First-principles data

r²SCAN gives LiYPd2 (Fm-3m, cubic) a net moment of 0.00 μB per atom.

GGA-PBEsol gives YRh2Si2 (I4/mmm, tetragonal) an energy of formation of -1.18 eV per atom.

GGA-PBE predicts that BaAg2Sn2 (I4/mmm) has a net moment of 0.00 μB per atom.

r²SCAN gives LaZrGe (I4/mmm) an energy of formation of -0.76 eV per atom.